First-principles data

formula & system & method & remark & adsorption energy (negative if bound) [eV] \\
\hline
AlMe2Cl adsorbed on α-cristobalite SiO2(101) with 4.9 Cl per nm² & 0.61 intact molecules per nm² & HSE06-D3//r2SCAN+rVV10 & not checked against measurements; counts from the monomer, though the vapour can be largely dimers; at best metastable, as a reacted form is lower in r2SCAN+rVV10 & -0.56 \\
hexafluoroacetylacetone (enol) adsorbed on fluorinated monoclinic HfO2(-111), with 18.3 F per nm² & coverage 0.76 per nm², intact & HSE06-D3//r2SCAN+rVV10 & not checked against measurements; the surface is metastable, as it has a lower form; a bond of the surface opens & -0.87 \\
TiI₄ on an a-Al₂O₃ surface with an OH density of 7.2 nm⁻² & coverage 0.90 per nm², intact & ωB97M-V//r2SCAN+rVV10 & not checked against measurements; partly dissociated, with a bond stretched by over 18%; one small patch, and a learned potential made the glass; the surface is metastable, as it has a lower form; a bond of the surface opens & -1.96 \\
GaMe3 adsorbed on Si(100)-(2×1), with one H on each dimer atom & coverage 0.85 per nm², intact & r2SCAN+rVV10 & not checked against measurements; at best metastable, as a reacted form is lower in r2SCAN+rVV10 & -0.47 \\
CH3 adsorbed on bare Mo(110) & coverage 0.89 per nm², intact & r2SCAN+rVV10 & this method missed its lab check & -2.65 \\